DFT results

amorphous In-Zn oxide (In:Zn = 1:5), Zn atom (bonded to 5 O; to 4 O without the defect; 2.28 Å from the defect) at interstitial H (charge -1; as a hydroxyl; nearest metals Zn at 2.3 Å, Zn at 2.5 Å, Zn at 2.5 Å, Zn at 2.5 Å and In at 2.8 Å) by HSE06 on r²SCAN geometries (remark: such values missed their lab check; a learned potential made the glass; it may ionize in a larger cell; metals trap two of the electrons, and in HSE06 such forms are almost never as stable as charge +1; includes a lasting rearrangement of the glass) → quadrupole coupling C_Q of ⁶⁷Zn -19.1 MHz
non-crystalline In–Ga–Zn oxide with [In]:[Ga]:[Zn] = 1:1:2, Zn atom (bonded to 4 O; 3.39 Å from the defect) at an O vacancy (charge +2; the missing O was bonded to 1 Ga and 3 Zn; nearest metals Zn at 2.1 Å, Zn at 2.3 Å, Ga at 2.9 Å, Zn at 2.9 Å and Zn at 3.4 Å) by DFT (r2SCAN) (remark: such values missed their lab check; a learned potential made the glass) → quadrupole coupling C_Q of ⁶⁷Zn -10.6 MHz, field-gradient asymmetry η 0.67
amorphous In-Ga-Zn oxide (In:Ga:Zn = 3:1:2), Zn atom (bonded to 5 O; 3.65 Å from the defect) at an O vacancy (charge +2; the missing O was bonded to 4 In; nearest metals In at 2.3 Å, In at 2.4 Å, In at 2.5 Å, In at 2.6 Å and Ga at 3.5 Å) by LAK on r²SCAN geometries (remark: such values missed their lab check; a learned potential made the glass) → quadrupole coupling C_Q of ⁶⁷Zn 19.0 MHz
amorphous indium-zinc oxide (1:3 In:Zn), Zn atom (bonded to 4 O; 3.78 Å from the defect) at interstitial H (charge +1; as a hydroxyl; nearest metals Zn at 2.2 Å, Zn at 2.5 Å, In at 2.7 Å, In at 2.8 Å and Zn at 2.8 Å) by DFT (r2SCAN) (remark: such values missed their lab check; a learned potential made the glass) → quadrupole coupling C_Q of ⁶⁷Zn 15.3 MHz, field-gradient asymmetry η 0.32
amorphous indium-zinc oxide (1:2 In:Zn), Zn atom (bonded to 3 O; to 4 O without the defect; 2.22 Å from the defect) at interstitial H (charge -1; as a hydroxyl; nearest metals Zn at 2.2 Å, Zn at 2.4 Å, Zn at 2.5 Å, Zn at 2.5 Å and Zn at 2.6 Å) by HSE06 on r²SCAN geometries (remark: such values missed their lab check; a learned potential made the glass; it may ionize in a larger cell; metals trap two of the electrons, and in HSE06 such forms are almost never as stable as charge +1; includes a lasting rearrangement of the glass) → quadrupole coupling C_Q of ⁶⁷Zn 47.3 MHz
amorphous Ga-Zn oxide (Ga:Zn = 1:2), Zn atom (bonded to 4 O at 1.87 to 2.09 Å) (the higher in coupling of 2 such), defect-free, quenched sample 3 by LAK on r²SCAN geometries (remark: such values missed their lab check; a learned potential made the glass) → quadrupole coupling C_Q of ⁶⁷Zn 24.0 MHz
amorphous gallium-zinc oxide (1:1 Ga:Zn), Zn atom (neighbours O at 1.94, 1.97 and 2.03 Å; H at 1.72 Å; nearest metal Ga at 2.76 Å; 1.72 Å from the defect) at an O vacancy holding one H (charge +1; as H on metal; the missing O was bonded to 1 Ga and 3 Zn; nearest metals Zn at 1.9 Å, Zn at 1.9 Å, Ga at 2.0 Å, Zn at 2.4 Å and Zn at 3.7 Å) by LAK on r²SCAN geometries (remark: such values missed their lab check; a learned potential made the glass) → quadrupole coupling C_Q of ⁶⁷Zn 25.6 MHz, field-gradient asymmetry η 0.49
non-crystalline In–Ga–Zn oxide with [In]:[Ga]:[Zn] = 3:2:1, Zn atom (bonded to 4 O; to 5 O without the defect; 3.97 Å from the defect) at interstitial H (charge -1; as H on metal; nearest metals Zn at 1.7 Å, In at 1.8 Å, In at 2.6 Å, In at 3.3 Å and Ga at 3.7 Å) by HSE06 on r²SCAN geometries (remark: such values missed their lab check; a learned potential made the glass; usually not the lowest form at this charge) → quadrupole coupling C_Q of ⁶⁷Zn 47.0 MHz
a-InGaZnO4 cooled at a rate of 3 × 10¹² K/s, Zn atom (bonded to 4 O at 1.95 to 2.13 Å), melt-quench model no. 6, without defects by r²SCAN with semicore states (remark: such values missed their lab check; a learned potential made the glass) → quadrupole coupling C_Q of ⁶⁷Zn -19.6 MHz
amorphous gallium-zinc oxide (2:1 Ga:Zn), Zn atom (bonded to 5 O; to 4 O without the defect; 2.53 Å from the defect) at interstitial H (charge -1; as a hydroxyl; nearest metals Ga at 2.5 Å, Zn at 2.5 Å, Zn at 2.5 Å, Ga at 3.0 Å and Ga at 3.0 Å) by HSE06 on r²SCAN geometries (remark: such values missed their lab check; a learned potential made the glass; metals trap two of the electrons; includes a lasting rearrangement of the glass) → quadrupole coupling C_Q of ⁶⁷Zn 15.3 MHz
non-crystalline In–Ga–Zn oxide with [In]:[Ga]:[Zn] = 2:3:1, Zn atom (bonded to 4 O; 3.90 Å from the defect) at interstitial H (charge -1; as a hydroxyl; nearest metals Zn at 2.4 Å, Ga at 2.6 Å, In at 2.7 Å, In at 2.8 Å and Ga at 3.0 Å) by HSE06 on r²SCAN geometries (remark: such values missed their lab check; a learned potential made the glass; it may ionize in a larger cell; metals trap two of the electrons, and in HSE06 such forms are almost never as stable as charge +1; the sign means little, as η is near 1) → quadrupole coupling C_Q of ⁶⁷Zn -15.3 MHz
amorphous In-Ga-Zn oxide (In:Ga:Zn = 1:3:6), Zn atom (bonded to 4 O; to 5 O without the defect; 2.53 Å from the defect) at an O vacancy (charge +2; the missing O was bonded to 1 Ga and 3 Zn; nearest metals Zn at 2.3 Å, Zn at 2.5 Å, Zn at 2.6 Å, Ga at 2.8 Å and Zn at 3.2 Å) by LAK on r²SCAN geometries (remark: such values missed their lab check; a learned potential made the glass; includes a lasting rearrangement of the glass) → quadrupole coupling C_Q of ⁶⁷Zn -15.0 MHz